| crystal | system | method | remark | result |
|---|---|---|---|---|
| nitrogen dangling bond with two Ga neighbours and one Al neighbour plus an added H atom, near the interface of Si3N4 grown on the polar faces of Al0.25Ga0.75N | 1.0 Å into the Al0.25Ga0.75N from interface 2, the N face, (000-1), of Al0.25Ga0.75N against Si3N4 | HISS | one site in one model; the defect moves or rebonds away from this site; a lower structure may be missing; not checked against measurements | binding energy (positive if bound) relative to a free H atom (Fermi level at mid-gap of Al0.25Ga0.75N) 3.59 eV; binding energy (positive if bound) relative to a free H atom (Fermi level at the CBM of Al0.25Ga0.75N) 1.28 eV |
| nitrogen substituting for oxygen together with added hydrogen near the amorphous HfO2/amorphous In3GaZn2O8 interface | 0.5 Å into the amorphous In3GaZn2O8 from interface 1 | HISS | one site in one model; not checked against measurements | binding energy (positive if bound) relative to a free H atom (charge 0 before and after) 4.63 eV |